Calculated properties

compound	symmetry	case	method	remark	result
PtCu	Pmc2<sub>1</sub>, No. 26	-	HSE06	-	calculated bandgap energy 0.00 eV
Cu<sub>2</sub>HgI<sub>4</sub> (copper tetraiodomercurate)	P-42m, No. 111	I-site Br, 1 in 16	r2SCAN+SOC	doubtful: it includes the strain energy of another functional's geometry	substitution energy -0.21 eV